DFT results

TASK predicts that a V_N–H complex near the SiO2/polar Al0.25Ga0.75N interface (1.3 Å into the Al0.25Ga0.75N from interface 1, the metal face, (0001), of Al0.25Ga0.75N against SiO2) (remark: one site in one model; shallow levels aren't counted; the passivant doesn't stay bonded at the defect; includes a wider rearrangement of the stack; the defect moves or rebonds away from this site; its depth differs with its charge) has a charge state with minimum formation energy at the Al0.25Ga0.75N VBM of 4 e. HISS predicts that a V_N–H complex near the Si3N4/polar Al0.25Ga0.75N interface (1.4 Å into the amorphous Si3N4 from interface 2, the N face, (000-1), of Al0.25Ga0.75N against Si3N4) (remark: one site in one model; shallow levels aren't counted; the passivant doesn't stay bonded at the defect; its depth differs with its charge) has a charge state with minimum formation energy at the Al0.25Ga0.75N VBM of 2 e and a lowest-energy charge state with the Fermi level at the Al0.25Ga0.75N CBM of 0.00 e.